Computed values

formula, system, theory, remark, result
bare Ru(0001), "reaction [C5H6O2]H* + Ru(acac)2(CO)2 → [C5H6O2]Ru(acac)(CO)2* + Hacac (Ru(acac)2(CO)2 = bis(acetylacetonato)dicarbonylruthenium) at a full inhibitor layer of acetylacetone (enol) (bound by Hacac → C5H7O2* + ½ H2; 2.5 per nm²), 1.57 nm² cell", rev-vdW-DF2//r2SCAN+rVV10, not checked against measurements; an unconfirmed saddle, apparent activation energy relative to the separated reactants 1.64 eV; activation barrier relative to the adsorbed state 2.30 eV
"aminated monoclinic HfO2(001), with 3.8 bridging NH2 and 3.8 bridging OH per nm²", "HfCl4 adsorbed on a full inhibitor layer of aniline (bound by aniline + NH2* → C6H6N* + NH3; 3.8 per nm²), 1.06 nm² cell", HSE06-D3(BJ)//r2SCAN+rVV10, not checked against measurements; the slab has a lower form, "molecular adsorption energy, E(surface + molecule) − E(surface) − E(molecule) -0.90 eV"
"TiN(111), with a full layer of O in the places of the next N, and H on one O in three, carrying the product of Ru(chd)(CO)3 → Ru(chd)(CO)2* + CO", "reaction Ru(chd)(CO)2* + H2 → Ru(chd)(CO)(H2)* + CO, 0.93 nm² cell", r2SCAN+rVV10, the saddle may be that of another motion, dTS(Ru–H) of the bond formed in the reaction 3.99 angstrom; dTS(Ru–C) of the bond cleaved in the reaction 3.59 angstrom; lower limit of the transition-state imaginary frequency 27 cm⁻¹
W(110) (clean surface), "reaction Mo(NtBu)2(NMe2)2 → Mo(NtBu)(NMe2)2* + NtBu* (Mo(NtBu)2(NMe2)2 = bis(tert-butylimido)bis(dimethylamido)molybdenum) at a full inhibitor layer of aniline (bound by aniline → C6H6N* + ½ H2; 2.7 per nm²), 1.48 nm² cell", optB88-vdW//r2SCAN+rVV10, "not checked against measurements; from a constrained structure, not a true saddle", "apparent activation energy relative to the separated reactants 3.79 eV; activation barrier relative to the adsorbed state 5.07 eV; transition-state destabilization by the inhibitor (positive if raised), inhibited minus uninhibited surface at their respective best sites 8.29 eV"
methyl-functionalized amorphous SiO2 (model of SiOCH) with 2.8 Si-CH3/nm² and 1.4 OH/nm², "bis(hexafluoroacetylacetonato)copper adsorbed, 2.90 nm² cell, gas at 10 Pa", transition-state theory on rev-vdW-DF2//r2SCAN+rVV10, not checked against measurements; one patch of a glass that a learned potential made; the slab may have a lower form, "base-10 logarithm of the equilibrium fractional coverage of the intact adsorbate at 250 °C, without reactions -6.3"
clean tungsten-terminated WC(0001), "reaction [C6H6N]* + Ru(tmm)(CO)3 → [C6H6N]Ru(tmm)(CO)2* + CO (Ru(tmm)(CO)3 = tricarbonyl(trimethylenemethane)ruthenium) at a full inhibitor layer of aniline (bound by aniline → C6H6N* + ½ H2; 3.4 per nm²), less one molecule per cell,, 0.88 nm² cell", rev-vdW-DF2//r2SCAN+rVV10, "not checked against measurements; from a constrained structure, not a true saddle; the layer has a lower form", apparent activation energy relative to the separated reactants 0.82 eV; activation barrier relative to the adsorbed state 2.42 eV
"model of the native oxide film on cobalt, wurtzite CoO(0001) with bridging OH at a surface density of 5.7 nm⁻²", "H2O adsorbed on a full inhibitor layer of (dimethylamino)trimethylsilane (bound by SiMe3(NMe2) + H* → SiC3H9* + C2H7N; 2.8 per nm²), 1.40 nm² cell", r2SCAN+rVV10, this method missed its lab check on layers' densities and losses; includes a rearrangement of the surface, "molecular adsorption energy, E(surface + molecule) − E(surface) − E(molecule) -0.56 eV"
bare TiC(100) slab, "Mo(CO)6 adsorbed, 1.21 nm² cell, gas at 10 Pa", transition-state theory on optB88-vdW//r2SCAN+rVV10, not checked against measurements, "base-10 logarithm of the equilibrium fractional coverage of the intact adsorbate at 250 °C, without reactions -5.2"
Cu(111) (clean surface), "reaction AlEt3 → AlEt2* + Et* (AlEt3 = triethylaluminium) at a full inhibitor layer of aniline (bound by aniline → C6H6N* + ½ H2; 5.4 per nm²), less one molecule per cell,, 1.48 nm² cell", optB88-vdW//r2SCAN+rVV10, "not checked against measurements; from a constrained structure, not a true saddle", "apparent activation energy relative to the separated reactants 2.69 eV; activation barrier relative to the adsorbed state 3.58 eV; transition-state destabilization by the inhibitor (positive if raised), inhibited minus uninhibited surface at their respective best sites 3.61 eV"
amorphous WO3 with 4.1 OH per nm² (a model of tungsten's native oxide), "H2 adsorbed on a full inhibitor layer of butylphosphonic acid (bound by BuPO3H2 + OH* → PC4H10O3* + H2O; 1.4 per nm²), 1.46 nm² cell", ωB97M-V//r2SCAN+rVV10, r2SCAN+rVV10 missed its lab check on layers' densities and losses; one patch of a glass that a learned potential made, "molecular adsorption energy, E(surface + molecule) − E(surface) − E(molecule) -0.12 eV"
"amorphous Si3N4 film surface with NH2 and NH site densities of 4.3 and 4.3 nm⁻², respectively", "reaction N-H* + HfCl4 → N-HfCl3* + HCl at a full inhibitor layer of (3-aminopropyl)triethoxysilane (bound by APTES → SiC9H22NO3* + H*; 1.7 per nm²), 1.16 nm² cell", r2SCAN+rVV10, not checked against measurements; its edge-sharing tetrahedra may be unusually reactive; one patch of a glass that a learned potential made; the reference layer relaxed to a lower form; the slab has a lower form, "apparent activation energy relative to the separated reactants -0.39 eV; activation barrier relative to the adsorbed state 1.46 eV; transition-state destabilization by the inhibitor (positive if raised), inhibited minus uninhibited surface at their respective best sites 0.90 eV"
distorted bare cubic TaN(100) surface, "H2O adsorbed on a full inhibitor layer of butylphosphonic acid (bound by BuPO3H2 → PC4H10O3* + ½ H2; 5.2 per nm²), 1.54 nm² cell", r2SCAN+rVV10, the ideal slab's distortion is peculiar to this cell; the reference surface relaxed to a lower form, "shortest H–C distance between the molecule and the surface (H in the molecule, C in the surface) 2.63 angstrom; Bader net charge of the adsorbate 0.00 e"